| Formula | Case | Theory | Vibrational frequency in the harmonic approximation [cm⁻¹] | Vibrational wavenumber in the harmonic approximation using a cell with 72 sites and a single k point [cm⁻¹] | Harmonic wavenumber with deuterium substituted for the hydrogen atom of the defect [cm⁻¹] | Harmonic vibrational frequency with ¹⁸O substituted for ¹⁶O at an O site 0.98 Å from the defect H atom [cm⁻¹] |
|---|---|---|---|---|---|---|
| low quartz (silica) | Mg-on-Si substitution next to a H interstitial, charge -1, C1 symmetry, local vibrational mode: the highest of 3, mainly a stretch of O-H | DFT (r2SCAN) | 3481 | 3613 | 2534 | 3470 |